DFT results

At the r²SCAN level, the (010) face of PbCl2-type BaI2 (8.2 Å thick film) shows an ionization potential (IP) of 6.96 eV.
At the WC level, a slab model of the (001) surface of Mg1 O1 (approximately 8 Å thick) shows an ionization potential (IP) of 5.18 eV.